Simulation summary

[PBEsol] Mg2SeTe (space group P4/mmm), (110) surface, 8.6 Å film: electron affinity = 4.11 eV
[HSE06] Rh2CaSrGe2 (space group P4mm, No. 99), Sc_Ca, 1 out of 4: substitution energy = -0.19 eV
[PBEsol] Ba2SO5 (space group C2): energy of formation = -1.72 eV per atom
[HSE06] Cu2AgI4 (space group P-42m, No. 111), neutral I_i, 28-atom supercell: density of states within about 0.4 eV of the Fermi level = 0.597 states/eV per atom
[r2SCAN] Ga5In2Sb7 (space group I-4m2, No. 119), Hg_Ga (site 2 of 3), 1 out of 10: substitution energy = 1.00 eV
[r2SCAN+D3(BJ)] Zn4Rh5Si (101) (space group P4/mmm, No. 123), film 5.8 angstroms in thickness: work function = 4.34 eV
[optB88-vdW+U] ε-InSe, Mo_Se (site 1 of 2), 1 out of 16: net spin moment of the cell = 4 μB, largest spin moment on one atom = 3.052 μB
[MACE-MPA-0 (machine-learned potential)] Co3Cr (0001) (space group P63/mmc, No. 194), film 5.9 angstroms in thickness: surface energy = 2.34 J/m²
[HSE06] AlTi3 (100) (space group I4/mmm, No. 139), film 5.9 angstroms in thickness (remark: doubtful: it includes the strain energy of another functional's geometry): surface energy = 1.98 J/m²
[r2SCAN+rVV10+SOC] InPdZrLi (space group F-43m, No. 216), Pb_In, 1 out of 8: substitution energy = 0.85 eV
[PET-OMAD-S (machine-learned potential)] Ti5Cu2Al3 (space group P-1), neutral Cu vacancy, 30-atom cell, from the pure elements: defect formation energy = 1.77 eV
[MACE-MPA-0 (machine-learned potential)] Al6P2AsSb3 (space group P3m1, No. 156), neutral V_P (site 2 of 2), vs. pure elements, 48 atoms/cell: defect formation energy = 2.91 eV
[LDA] Ir8Ni (space group I4/mmm): lowest optical phonon at the zone centre (negative if imaginary) = 112.9 cm⁻¹
[TM] Cd2GaZr5 (space group I4/mcm, No. 140): density of states within about 0.4 eV of the Fermi level = 1.237 states/eV per atom
[r2SCAN] In7FeP8 (space group Fmm2), close pair (remark: doubtful: the cells may be in different spin or electronic states, so their differences needn't come from the stated change): interaction energy of the pair (negative for attraction) = 1.646 eV
[PBEsol] Mo7V5 (100) (space group C2/m, No. 12), film 12.9 angstroms in thickness: surface energy = 3.10 J/m²